First-principles data

monoclinic HfO2 (P21/c), C on O's site next to Zr on Hf's site, charge +4, at a 3-fold site of O, C1 symmetry | PBEsol at r2SCAN's lattice | interatomic distance d_C–O from the defect C, averaged over 2 adjacent O atoms 1.317 Å
gas-phase reaction Co(nacnac)2 → Co(nacnac) + nacnac, nacnac: N,N'-dimethyl-2,4-pentanediiminato | a collision-limit estimate on ωB97M(2)//PBE0-D3(BJ) (remark: not checked against measurements) | upper-limit estimate of log10(k$_∞$ / s⁻¹) at T = 200 °C -24.0 | upper-limit estimate of log10(k$_∞$ / s⁻¹) at T = 300 °C -16.1 | upper-limit estimate of log10(k$_∞$ / s⁻¹) at T = 400 °C -10.5
low-density a-InGaZnO$_4$ (ρ = 5.24 g/cm³), O atom (neighbours Ga at 1.80 Å (which has 3 O), Zn at 1.94 Å (4 O), Zn at 1.95 Å (4 O); 2.91 Å from the defect) at an O vacancy holding one H (charge +1; as H on metal; the missing O was bonded to 2 Ga and 1 Zn; nearest metals Ga at 1.7 Å, Ga at 1.8 Å, Zn at 3.4 Å, Ga at 3.9 Å and In at 3.9 Å) | r2SCAN ΔSCF (remark: not checked against measurements; a learned potential made the glass; without the cell's charged background, about 0.2 eV higher per unit of positive charge) | core-electron binding energy shift ΔCEBE of O 1s from the O mean in the defect-free film -0.35 eV
reaction MoI4* + SiCl3* → MoI3* + SiCl3I* on Si-terminated hexagonal MoSi2(10-11) | r2SCAN+rVV10//rev-vdW-DF2 (remark: this method puts whole depositions too far uphill; the surface itself rearranges) | reaction energy with each species adsorbed separately 0.49 eV
[Cu(H$_2$NSO$_3$)(H$_2$O)$_3$] dissolved in water, roughly tetrahedral, singlet, ligand bound by 1 amide N; ligand, in any protonation state: sulfamate | ωB97M-V/SMD//B3LYP-D4 with 12 explicit outer waters | Σq_IAO(outer H2O) 0.10 e
atomic Cl adsorbed on Si(100)-(2×1), with one Cl on each dimer atom, coverage 0.85 per nm² | ωB97M-V//r2SCAN+rVV10 (remark: not checked against measurements; a bond of the surface opens) | E$_{slab}$+ads − E$_{slab}$ − E$_{ads}$,free -1.49 eV | energy of adsorption from half an isolated Cl$_2$ molecule -0.24 eV
hydroxylated monoclinic ZrO$_2$($\bar{1}$11) surface (4.5 bridging OH/nm²), Cl atom (bonded to Zr of the surface; accepting an H bond from O) of reacted SiHCl3 (split into Cl2HSi (on O and Zr) and Cl (on Zr)), surface coverage 0.75 nm⁻² | r2SCAN ΔSCF on r2SCAN+rVV10 geometries (remark: its lab check passed, but had no case like this; other products may be lower) | E$_B$(Cl 2p3/2) (adsorbate-free surface E$_{vac}$ = 0, calibrated to one experimental line) 203.09 eV
P21/c monoclinic phase of HfO$_2$ with Gd dopants at 6.25% of cation sites and charge-neutralizing O vacancies at 1.56% of sites, zero external stress, random alloy modelled by one Hf$_{30}$Gd$_2$O$_{63}$ SQS | r2SCAN+rVV10 (remark: not checked against measurements) | pseudocubic lattice parameter, shortest axis 5.135 Å | b$_{pc}$ (a$_{pc}$ ≤ b$_{pc}$ ≤ c$_{pc}$) 5.192 Å | maximum pseudocubic lattice parameter 5.298 Å